First-principles data

Ba2Ir2SO3 [Pm] by mBEEF => density of states within about 0.4 eV of the Fermi level 0.351 states/eV per atom